DFT results

r2SCAN gives CuNiLi$_{2}$P$_{2}$ [P$\bar{4}$m2] a volume of 13.3 Å³ per atom.

r2SCAN gives Sb$_{2}$Se$_{2}$S [P2$_{1}$/m] a volume of 28.1 Å³ per atom.